First-principles data

glassy La$_{18.18}$Hf$_{18.18}$O$_{63.64}$, Y replacing La ($\mathrm{Y_{La}}$), mean over sites by DFT-HSE06 (remark: this method missed its lab check; a learned potential made the glass; only 3 of 6 sites gave a value) → unrelaxed charge transition level from E$_{VBM}$, +1 → 0 in the +1 geometry 2.23 eV, unrelaxed charge transition level, energy below E$_{CBM}$, +1 → 0 in the +1 geometry 3.10 eV